Formula, Symmetry, Theory, Formation energy [eV per atom]
La4Al3, P6/mmm, DFT-PBEsol, -0.3
cubic Mg3BiN, Pm-3m, r2SCAN+rVV10, -0.7
hexagonal LiCoPd2, P-6m2, DFT-r2SCAN, -0.1
rocksaline MgWN2, -, DFT-r2SCAN, -1.1